First-principles data

Task: estimate the LDA result for TaH2 in Fm-3m, No. 225.
Answer: volume 7.4 Å³ per atom

Q: What does LDA give for SrO in P4/nmm?
A: The hole mass (harmonic mean over directions) is 1.447 m_e.

Task: estimate the r2SCAN result for PbSnSTe in P4/mmm, No. 123 (under 1 GPa).
Answer: change in volume -1.969 %

Q: What does PBEsol give for YTaO4 in Cmmm, No. 65 (remark: doubtful)?
A: The electron effective mass is 0.85 electron masses.

Q: What does PBEsol give for an atomically thin sheet of GeSb2Se2Te2 (biaxial in-plane strain ε = +2.4%)?
A: The mean distance to the nearest neighbour is 2.861 Å, the height between the outermost atoms is 10.37 Å, the shortest distance from Ge to its first shell of neighbours is 2.662 Å and the longest distance from Ge to its first shell of neighbours is 2.662 Å.

Q: What does PBE give for Fe5Ni in Cmmm (+1.5% biaxial strain in the (001) plane)?
A: The volume is 12.0 Å³ per atom.

Q: What does PET-MAD-S 1.6 (machine-learned potential) give for Zr4Nb3N7 in C2/m, No. 12?
A: The lowest optical phonon at the zone centre (negative if imaginary) is 91.86 cm⁻¹.

Q: What does MACE-MPA-0 (machine-learned potential) give for P2O2Te in I4/mmm, No. 139?
A: The lowest optical phonon at the zone centre (negative if imaginary) is -385.5 cm⁻¹.

Task: estimate the PW91 result for NiCu in Pm-3m (at 12 GPa).
Answer: magnetic moment 0.00 μB per atom

Q: What does LDA give for Hf3Ti2Se6Te4 in P3m1 (remark: doubtful: it includes the strain energy of another functional's geometry)?
A: The formation energy is -1.07 eV per atom.

Task: estimate the PBE0@PBE result for wurtzite GaN in P63mc, No. 186 (-1.2% equibiaxial strain in (11-20)).
Answer: calculated band gap 3.69 eV
Measurements on unstrained GaN (hexagonal, P63mc) find a band gap of 3.4 eV.

Task: estimate the PBE result for InGaAlP3 in P3m1 (-2.25% uniaxial strain along [1-100]) (remark: without LO-TO splitting).
Answer: highest zone-center phonon 424 cm⁻¹

Task: estimate the GFN1-xTB (tight binding) result for Bi2Se in P-3m1 (remark: doubtful: it relaxed to a cell whose proportions differ from the given one's by over 8%).
Answer: volume 28.5 Å³ per atom

Task: estimate the HSE03 result for ScAl3O6 in R3, No. 146 (+2.4% [0001] uniaxial strain).
Answer: calculated smallest direct gap 7.117 eV

Q: What does LDA give for Zn4HgS5 in I-4m2, No. 119?
A: The electron effective mass is 0.15 electron masses.

Task: estimate the MACE-MPA-0 (machine-learned potential) result for Ba3ZrTi2O9 in P4mm (+2% uniaxial strain along [100]).
Answer: energy relative to the unstrained cell 3.107 meV/atom and uniaxial stress, positive in tension 3.588 GPa